## anatase TiO2, Hf_Ti
DD-RSH-CAM results
minimum Hf–O interatomic distance in charge state 0: 2.03 Å
displacement of Hf from the lattice site in charge state 0: 0.00 Å